Simulation summary

Compound  System  Theory  Remark  p-type Schottky barrier height (Fermi level to oxide VBM) [eV]
stack of monoclinic HfO2(010) between TiN(001) electrodes with 7.5 more O per nm²  IF2  LAK  one small model of the interface; the same calculation in HSE06 failed its lab check on electron barriers  2.76